Simulation summary

the aqueous cleavage of the Si-O bond of Si(OSiH3)(OH)F-OSiH3 (a cluster model of SiO2) by acid hydrolysis with H3O⁺, 3 further explicit waters, etchant at 1 mol/L, associative path; ωB97M-V/SMD//B3LYP-D4 (remark: this method missed its lab check; probably too high, as the hydronium must stay beside the bond); ΔG of the product complex vs. separated reactants (25 °C): 49.9 kJ mol⁻¹
aqueous Si–N hydrolysis of the Si(NH$_{2}$)$_{2}$F-NH$_{2}$ cluster model of SiN_x with water as the attacking species, 3 additional explicit water molecules, pure water, associative mechanism; ωB97M-V/SMD//B3LYP-D4 (remark: this method missed its lab check); ΔG of the product complex vs. separated reactants (25 °C): -68.9 kJ mol⁻¹
Ge–Ge bond scission by HF$_{2}$⁻ in water for the germanium model cluster GeH(OH)$_{2}$–GeH$_{3}$, associative pathway, 3 additional explicit waters, etchant concentration 1 mol/L; PBE0-D3(BJ)/SMD//B3LYP-D4 (remark: this method missed its lab check); ΔG of the product complex vs. separated reactants (25 °C): 7.0 kJ mol⁻¹
reaction of NH$_{2}$OH, via its O atom, with the Ga$_{2}$O$_{3}$ cluster model Ga(OH)$_{2}$(H$_{2}$O)-OGa(OH)$_{2}$(H$_{2}$O) that breaks the Ga–O bond in aqueous solution, 3 extra explicit H2O, [etchant] = 1 M, incoming ligand coordinates to the metal first; LC-ωPBE-D3(BJ)/SMD//B3LYP-D4 (remark: this method missed its lab check; includes the metal's uptake of water; the metal may hold too few waters; forms with a further bridge, which can be much lower, were left out); ΔG of the product complex vs. separated reactants (25 °C): 4.9 kJ mol⁻¹
hydrolytic Ge–O scission in aqueous acid (H$_{3}$O⁺) of the Ge(OH)$_{2}$F-OSiH$_{3}$ cluster representing the oxide of SiGe, associative pathway, 3 additional explicit waters, etchant concentration 1 mol/L; ωB97M-V/C-PCM//B3LYP-D4 (remark: this method missed its lab check; probably too high, as the hydronium must stay beside the bond); ΔG of the product complex vs. separated reactants (25 °C): 58.8 kJ mol⁻¹
H$_{3}$O⁺-assisted cleavage of the Si–O bond by HF in water for the SiF$_{3}$-OSi(OH)$_{2}$F cluster model of SiO$_{2}$, extra explicit H2O: 3, etchant: 1 mol/L, preassociated, mechanism: associative; r²SCAN-D4/SMD//B3LYP-D4 (remark: this method missed its lab check); ΔG of the product complex vs. separated reactants (25 °C): 29.6 kJ mol⁻¹
the aqueous cleavage of the Si-Si bond of SiH3-SiH3 (a cluster model of silicon) by OH⁻, 3 further explicit waters, etchant at 1 mol/L, associative path; DLPNO-CCSD(T)/CBS//B3LYP-D4 plus ωB97M-V/SMD solvation (remark: this method missed its lab check); ΔG of the product complex vs. separated reactants (25 °C): -70.7 kJ mol⁻¹
HF$_{2}$⁻-induced Si–Si cleavage of SiH$_{2}$(OH)-SiH$_{3}$ in water (cluster model for Si), associative pathway, 3 additional explicit waters, etchant concentration 1 mol/L; LC-ωPBE-D3(BJ)/SMD//B3LYP-D4 (remark: this method missed its lab check); ΔG of the product complex vs. separated reactants (25 °C): -91.9 kJ mol⁻¹